Simulation summary

NaTl3Br4 (Cmmm) | r²SCAN | volume 35 Å³ per atom
PbCdSnTe<sub>3</sub> (P3m1, no. 156) | PBEsol | volume 30 Å³ per atom
RbKNaRhH<sub>6</sub> (P3m1, no. 156) | r²SCAN+D3(BJ)-ATM+SOC | volume 17 Å³ per atom
ZnSnAsSb (R3m, no. 160) | optB88-vdW | volume 29 Å³ per atom
Pt<sub>2</sub>AuZn<sub>3</sub> (P4/mmm, no. 123) | PBEsol | volume 14 Å³ per atom
YV<sub>2</sub>Ga<sub>2</sub> (I4/mmm, no. 139), at 20 gigapascals | r²SCAN+SOC | volume 15 Å³ per atom
YZn<sub>2</sub>Ga<sub>2</sub> (Fmmm, no. 69) | MACE-MPA-0 (machine-learned potential) | volume 18 Å³ per atom
La3CuNi (Cmcm) | HSE06 | volume 27 Å³ per atom
Sn<sub>2</sub>GeSiO<sub>8</sub> (C2/m, no. 12) | rigid-ion Morse (force field) | volume 10 Å³ per atom
In<sub>5</sub>N<sub>2</sub>PAs<sub>2</sub> (R3m, no. 160) | HSE06 | volume 22 Å³ per atom
wurtzite MgSe (P63mc) | BLYP | volume 28 Å³ per atom
Ba2SH2 (P-3m1), at 4.5 GPa | LDA | volume 22 Å³ per atom